Simulation summary

Y4ZnGa3 [Pmm2], Sn substituting for Ga (site 3 of 3), 1 in 12 by r2SCAN → lattice constant a 4.093 Å, lattice constant b 4.316 Å, lattice constant c 10.95 Å, mean distance from the doped site to its 2 nearest neighbours 2.728 Å, change in volume per atom 1.023 %
rhombohedral Pt3Cu2 [R-3m] by MEAM (force field) → lowest optical phonon at the zone centre (negative if imaginary) 42.06 cm⁻¹
anti-ThCr2Si2-type La2BiO2, Ce substitutional on La (Ce_La), 25% Ce-doped by PBEsol (remark: doubtful: the average over energy may be far from the value at the Fermi level itself, and can even change the other way) → density of states within about 0.4 eV of the Fermi level 1.312 states/eV per atom
tetragonal Ni6SnTeSe [I4mm], (100) slab, slab thickness = 7.4 Å by LDA → density of states within about 0.2 eV of the Fermi level 0.853 states/eV per atom
Hg6SeTe5 [P2], neutral Te-on-Hg antisite (site 2 of 4), 24-atom cell, from the pure elements by LDA (remark: doubtful: it includes the strain energy of another functional's geometry) → formation energy 1.09 eV
monoclinic sodium nickel dioxide [P21/c], (010) slab, slab thickness = 9.0 Å by r²SCAN+rVV10 → electron affinity 3.90 eV
Fr3As [P63/mmc], (0001) surface, 5.7 Å film by PBEsol → density of states within about 0.2 eV of the Fermi level 0.921 states/eV per atom
InAlP2 [Pmm2] by r2SCAN → lattice constant a 4.018 Å, lattice constant b 4.018 Å, lattice constant c 17.09 Å
NbPd2 [I4/mmm], (110) surface, 7.1 Å film by HSE06 → density of states within about 0.2 eV of the Fermi level 0.571 states/eV per atom
hexagonal SnAt2 [P63mc], two-dimensional structure, 3L by r2SCAN → electron effective mass 0.18 electron masses
trigonal CdZn5SSe5 [P3m1], Ga substitutional on Zn (Ga_Zn) (site 1 of 5), 1 in every 15 substituted by HSE06 → calculated widest gap near the Fermi level 1.551 eV, calculated gap between filled and empty levels 0.000 eV
CrIr5, film with its surfaces parallel to the (10-10) planes, film thickness ca. 12 Å, Miller–Bravais indices {11-20} in the underlying hexagonal lattice by r2SCAN (remark: doubtful: a missing or small moment may come from starting with too little spin, or none) → work function 5.04 eV